{"compound": "NbMo", "space_group": "R-3m", "method": "PBE+D2", "density of states within about 0.2 eV of the Fermi energy [states/eV per atom]": 0.850, "⟨vF⟩ [10⁵ m/s]": 5.965, "relative energy E_rel (reference: P2/m structure) [meV/atom]": 345.9}
{"compound": "AlBAsSb", "space_group": "R3m", "system": "1 GPa", "method": "SCAN", "density of states within about 0.2 eV of the Fermi energy [states/eV per atom]": 0.284}
{"compound": "Ti2Zn3Sb4", "space_group": "P-43m", "system": "at 1 GPa", "method": "rSCAN", "density of states within about 0.2 eV of the Fermi energy [states/eV per atom]": 0.384, "spin polarization around the Fermi energy [%]": 87.54, "largest on-site spin moment [μB]": 1.245}
{"compound": "SrCaCu₂Se₄", "space_group": "P4/mmm", "method": "r2SCAN", "density of states within about 0.2 eV of the Fermi energy [states/eV per atom]": 0.291}